First-principles data

r²SCAN+rVV10 predicts that the (1 0 5) surface plane of Ta-Ru compound TaRu2 (I4/mmm) has a surface energy of 3.24 J m-2.